Computed values

When TaSe4 in P4/mcc, tetragonal is calculated with r2SCAN+rVV10, the average volume per atom is 22 Å³/atom.
We ran r²SCAN on LiAlTiO4 in P4_322, tetragonal and found that its net spin moment is 0.0 Bohr magnetons per atom.
We ran r²SCAN on a (10-10)-oriented Mn3Fe2Ge3 surface in P6_3/mcm, hexagonal and found that its E_vac − E_F is 5.0 eV.
When BaAu in Pnma, orthorhombic is calculated with r2SCAN+rVV10, the formation energy is -0.8 eV/atom.